First-principles data

formula & symmetry & case & theory & result & measured \\
\hline
BaCaSb₂Te₅ & Cmcm & treated as non-magnetic & r2SCAN & mass density 5.52 g/cc; atomization energy per atom 3.18 eV/atom & - \\
GeTaSe₄ & P6̄m2 & - & r²SCAN+rVV10 & mass density 6.97 g/cc; E_hull (compound itself excluded from the hull) 236 meV atom⁻¹; atomization energy per atom 4.25 eV/atom; DOS at the Fermi level 0.50 per eV per atom & - \\
Si₂BAs & I4̄2d & - & r2SCAN & mass density 3.63 g/cc; E_hull (compound itself excluded from the hull) 18 meV atom⁻¹ & - \\
Y₅C₃P & Cm & - & r2SCAN & mass density 4.35 g/cc; E_hull (compound itself excluded from the hull) 123 meV atom⁻¹; atomization energy per atom 5.84 eV/atom; DOS at the Fermi level 0.44 per eV per atom & - \\
LiVO₂ & C2/m & - & r²SCAN+U & mass density 4.17 g/cc & LiVO2 (R-3m): density 4.4 g/cm³ \\
BaLa₂SnTe₂ & C2/c & - & r2SCAN & mass density 5.70 g/cc; E_hull (compound itself excluded from the hull) 92 meV atom⁻¹; atomization energy per atom 4.52 eV/atom; DOS at the Fermi level 0.05 per eV per atom & - \\
HfTi₂O₅ & P2₁ & - & r²SCAN+U & mass density 5.76 g/cc; E_hull (compound itself excluded from the hull) 29 meV atom⁻¹ & - \\
Ca2YP & P4/nmm & - & r2SCAN & mass density 2.49 g/cc; E_hull (compound itself excluded from the hull) 39 meV atom⁻¹; atomization energy per atom 3.81 eV/atom; DOS at the Fermi level 0.63 per eV per atom & - \\
W3Te4 & R-3 & no spin & r²SCAN+rVV10 & mass density 9.80 g/cc; atomization energy per atom 5.08 eV/atom; DOS at the Fermi level 0.328 per eV per atom & - \\
CuMnOSe & Pmmn & - & HSE06+D3 & mass density 6.05 g/cc & - \\
Hf₂SnO₆ & P2₁/c & - & r²SCAN+rVV10 & mass density 8.72 g/cc; E_hull (compound itself excluded from the hull) 39 meV atom⁻¹; atomization energy per atom 6.96 eV/atom & - \\
ScB3O6 & R3 & - & r2SCAN & mass density 3.63 g/cc; E_hull (compound itself excluded from the hull) 203 meV atom⁻¹; atomization energy per atom 6.64 eV/atom & - \\